Calculated properties

Compound  Space group  System  Method  Remark  Result
a-Ga-Zn-O (cation ratio Ga:Zn = 1:1)  -  O atom (bonded to 1 Ga and 3 Zn; 3.04 Å from the defect) at an O vacancy (charge 0; the missing O was bonded to 1 Ga and 2 Zn; nearest metals Ga at 1.5 Å, Zn at 1.6 Å, Zn at 1.7 Å, Zn at 3.5 Å and Zn at 3.6 Å)  r2SCAN  such values missed their lab check; a learned potential made the glass  ¹⁷O quadrupole coupling C_Q (eQV_zz/h) -2.60 MHz; EFG asymmetry parameter η 0.84
4H-SiC  -  nearest-neighbor Ti_Si–H_i pair, 4H polytype, charge 0, spin 1/2, on the quasi-cubic site of Si, about Cs symmetry, nucleus: C with 3 Si at 1.84 Å and 1 Ti at 2.09 Å, 2.09 Å from the atom with the most spin  HSE06  this charge is never the stable one  principal ¹³C hyperfine coupling constant of smallest magnitude -4.67 MHz; A(¹³C) principal value (second largest in magnitude) -10.8 MHz; largest-magnitude principal component of the carbon-13 HFC tensor -13.2 MHz; core-polarization contribution to the ¹³C isotropic hyperfine coupling constant -1.11 MHz
c-In2O3  -  nearest-neighbor Ga_In–F_i pair, charge 0, spin 1/2, on the In site with 6 O at a mean 2.18 Å, about C1 symmetry, nucleus: O with 1 Ga at 1.95 Å and 2 In at 2.24 to 2.32 Å, with the most spin  r²SCAN on HSE06 geometries  -  e²qQ/h for ¹⁷O -11.6 MHz; local spin population from Voronoi analysis 0.783 electrons
ZrB2  P6/mmm  Cr_i diffusion  RPBE on r²SCAN geometries  not checked against measurements; may not be converged with the cell's size  solution energy at the highest saddle point, relative to bulk Cr 10.39 eV
ZnO  -  nearest-neighbor N_O–H_i pair, total magnetic moment 1 μB for q = +1 and 0 μB for q = 0, metastable configuration at q = +1  DD-r²SCAN  -  generalised configuration coordinate offset ΔQ between the +1 and 0 charge states 6.50 amu^½ Å; largest atomic displacement between the +1 and 0 charge states 1.03 angstrom
a-In–Ga–Zn–O with cation ratio In:Ga:Zn = 3:2:1  -  O atom (bonded to 1 In and 2 Ga; 3.08 Å from the defect) at an O vacancy (charge +2; the missing O was bonded to 4 In; nearest metals In at 2.3 Å, In at 2.5 Å, In at 2.6 Å, In at 2.9 Å and In at 3.2 Å)  HSE06 on r²SCAN geometries  such values missed their lab check; a learned potential made the glass  ¹⁷O quadrupole coupling C_Q (eQV_zz/h) 5.64 MHz
GaN  -  nearest-neighbor Al_Ga–Mn_Ga pair, charge -1, spin 5/2, about C1 symmetry, nucleus: N with 3 Ga at 1.90 to 1.91 Å and 1 Mn at 2.08 Å, 2.08 Å from the atom with the most spin  HSE06  -  ¹⁴N HFC principal value A_ii (lowest in magnitude) 0.93 MHz; intermediate-magnitude principal value of the ¹⁴N hyperfine tensor 0.95 MHz; principal ¹⁴N hyperfine coupling constant of largest magnitude 1.89 MHz; core contribution to A_iso(¹⁴N) -0.26 MHz
Al3Sc  Pm-3m  randomly distributed substitutional Zr on Sc sites, Sc-site fraction 48%, overall site fraction 12.0/100, no phonons, direction-averaged  LDA + Kubo-Greenwood on PBEsol geometries  the extrapolation to zero broadening is over 20% unsure  residual (zero-temperature) resistivity 9.8 μΩ-cm; residual resistivity per unit defect concentration 0.82 μΩ cm per % of sites